[HSE06 on r²SCAN geometries] a-InGaZnO₄ obtained at a quenching rate of 270 K ps⁻¹, O atom (bonded to 3 In and 1 Ga at 1.89 to 2.27 Å), undefected host, quenched structure no. 5 (remark: such values missed their lab check; a learned potential made the glass; the sign means little, as η is near 1): quadrupole coupling C_Q of ¹⁷O = -2.10 MHz